DFT results

## HfN (P6₃/mmc)
optB88-vdW results
remark: doubtful: the k-mesh, or the interpolation on it, may be too coarse
density of states N(E) averaged over approximately E_F ± 0.2 eV: 0.271 states/eV per atom
average v_F: 6.353 10⁵ m/s

## Cu2NiSn (Amm2)
PW91 results
density of states N(E) averaged over approximately E_F ± 0.2 eV: 0.433 states/eV per atom

## LiZn₂Al₂ (P4/nmm)
DFT (PBEsol) results
remark: doubtful
density of states N(E) averaged over approximately E_F ± 0.2 eV: 0.315 states/eV per atom

## TiS (P63/mmc), -1.5% uniaxial strain along [11-20]
vdW-DF-C09 results
density of states N(E) averaged over approximately E_F ± 0.2 eV: 0.511 states/eV per atom
elastic strain energy: 1.636 meV per atom
uniaxial stress (+ tensile, − compressive): -2.678 GPa

## Pt₄GeSi₃ (Pm), -2% uniaxial strain parallel to [100]
DFT-LDA results
density of states N(E) averaged over approximately E_F ± 0.2 eV: 0.234 states/eV per atom
elastic strain energy: 3.349 meV per atom
uniaxial stress (+ tensile, − compressive): -3.606 GPa

## Ni₃Ag₃In₂ (R3m), at 20 GPa
DFT (r2SCAN) results
density of states N(E) averaged over approximately E_F ± 0.2 eV: 0.457 states/eV per atom

## CrSnS₄ (Cmmm)
DFT (PBE) results
density of states N(E) averaged over approximately E_F ± 0.2 eV: 0.497 states/eV per atom
spin polarisation in the vicinity of the Fermi level: 69.66 %
maximum spin magnetic moment on a single atom: 2.383 μ_B

## CdPbSe2 (P4mm), at 2 GPa
r2SCAN+rVV10 results
density of states N(E) averaged over approximately E_F ± 0.2 eV: 0.123 states/eV per atom

## Hf6AlBSb (P-6), on the lattice of Ti6AlBSb
DFT (PBE) results
density of states N(E) averaged over approximately E_F ± 0.2 eV: 0.583 states/eV per atom

## CoPt3Si4 (Pm), +1.5% biaxial strain in the (001) plane, other dimensions held
DFT (PBEsol) results
density of states N(E) averaged over approximately E_F ± 0.2 eV: 0.275 states/eV per atom
elastic strain energy: 8.864 meV per atom
direction-averaged in-plane stress σ_ip (positive for tension): 6.549 GPa

## CaFe2P2 (I4/mmm)
PW91 results
density of states N(E) averaged over approximately E_F ± 0.2 eV: 0.405 states/eV per atom

## Hf₂P₃I₃ (Pm)
RPBE results
density of states N(E) averaged over approximately E_F ± 0.2 eV: 0.177 states/eV per atom

## HfTiVN₃ (I4mm), +2.4% isotropic strain within the (001) plane
AM05 results
density of states N(E) averaged over approximately E_F ± 0.2 eV: 0.599 states/eV per atom

## CaBAs (C2/m), -1.2% isotropic strain within the (001) plane
AM05 results
density of states N(E) averaged over approximately E_F ± 0.2 eV: 0.735 states/eV per atom

## ScNbS₂Se₂ (P3m1)
DFT-LDA results
density of states N(E) averaged over approximately E_F ± 0.2 eV: 0.933 states/eV per atom

## Rb₂Zn₃GeAs₄ (C222), -1% isotropic strain within the (001) plane
MS2 results
remark: doubtful
density of states N(E) averaged over approximately E_F ± 0.2 eV: 0.095 states/eV per atom

## AuYH₄ (Cmmm), at 4.5 GPa
DFT-LDA results
density of states N(E) averaged over approximately E_F ± 0.2 eV: 0.102 states/eV per atom

## TiReS₄ (P6̄m2), at 2 GPa
DFT-LDA results
density of states N(E) averaged over approximately E_F ± 0.2 eV: 0.738 states/eV per atom
maximum spin magnetic moment on a single atom: 0.002 μ_B

## SnSiGe₂ (R3m), -2% isotropic strain within the (0001) plane
DFT (PBEsol) results
density of states N(E) averaged over approximately E_F ± 0.2 eV: 0.098 states/eV per atom
elastic strain energy: 9.619 meV per atom
direction-averaged in-plane stress σ_ip (positive for tension): -3.022 GPa

## AuZn (R3̄m)
DFT (PBE) results
density of states N(E) averaged over approximately E_F ± 0.2 eV: 0.301 states/eV per atom
average v_F: 10.84 10⁵ m/s

## MoReS₄ (P6̄m2)
DFT-LDA results
density of states N(E) averaged over approximately E_F ± 0.2 eV: 0.603 states/eV per atom

## WAs2 (C2/m), -2.4% biaxial strain in the (010) plane
DFT (r2SCAN) results
density of states N(E) averaged over approximately E_F ± 0.2 eV: 0.395 states/eV per atom

## Ta₂AsP (Imm2), -1% isotropic strain within the (001) plane
DFT (PBE) results
density of states N(E) averaged over approximately E_F ± 0.2 eV: 0.140 states/eV per atom
elastic strain energy: 3.807 meV per atom
direction-averaged in-plane stress σ_ip (positive for tension): -3.603 GPa

## Ti2CN (P4/mmm), at 8 GPa
DFT (PBE) results
density of states N(E) averaged over approximately E_F ± 0.2 eV: 0.299 states/eV per atom
average v_F: 6.216 10⁵ m/s